Calculated properties

At the rVV10 level, a 2D slab of CaSb₂F₁₂ (P1̄) (thickness 1 layer) shows a formation enthalpy of -2.6 eV per atom.
At the r2SCAN meta-GGA level, MnHf (Fd3̄m) shows a N(E) within ~0.4 eV of EF of 1.103 states/eV per atom.
At the r2SCAN+SOC level, a neutral Cl vacancy (3-fold site) in K4W2OCl10 (I4/mmm) (34-atom cell, from the pure elements) (remark: doubtful: it includes the strain energy of another functional's geometry) shows a formation enthalpy of 2.9 eV.
At the M05 level, Au replacing Si in wurtzite-derived ZnSiN₂ (on 1 of 8 sublattice sites) (remark: doubtful) shows a calculated widest band gap in the vicinity of the Fermi level of 2.381 eV.
At the HSE06 hybrid DFT level, Pd replacing Cu in CuHf₄P (P4/mcc) (on 1 of 4 sublattice sites) shows a N(E) within ~0.4 eV of EF of 0.624 states/eV per atom.
According to HSE06 hybrid DFT, Ca replacing Mg (site 2 of 2) in WZnMg₂O₆ (R3) (on 1 of 8 sublattice sites) (remark: doubtful: it includes the strain energy of another functional's geometry) has a ΔE_sub of -0.4 eV.
At the DFT-LDA level, Cr substituting for Ca in CaF2 (Fm-3m) (1 in 8) shows a total magnetic moment per cell of 4 Bohr magnetons and a maximum spin magnetic moment on a single atom of 3.993 Bohr magnetons.
According to r2SCAN+D3(BJ), Br substituting for I (next to 1 Ca and 2 Sr) in SrCaI4 (P2/m) (1 in 16) has a ΔE_sub of -0.5 eV.